r²SCAN run on orthorhombic Sc₂IrCuAl₄ in No. 38 finished: atomic volume = 16.7 Å³/atom
r2SCAN+rVV10 run on monoclinic KCuCdS₂ in No. 13 finished: density-of-states mass of conduction electrons = 0.64 m0, effective density of states in the conduction band at 300 K = 1.3e+19 cm^-3, ΔE to next CB = 0.13 eV, hole effective mass mp* = 1.4 m0, mh* (DOS) = 1.4 m0, VB effective density of states at 300 K = 4.4e+19 cm^-3
r²SCAN run on hexagonal Gd₂Mn₃Cu₉P₇ in No. 174 finished: mean Bader effective charge QB of Gd = 1.64 e, mean Bader effective charge QB of Mn = 0.99 e, mean Bader effective charge QB of Cu = 0.18 e, mean Bader effective charge QB of P = -1.13 e
r²SCAN run on tetragonal Ni₄AuZn₅ in No. 123 finished: energy width ΔE of the hyperbolic window = 0.00 eV, average interband contribution to Im(ε) in the 800–2500 nm range = 24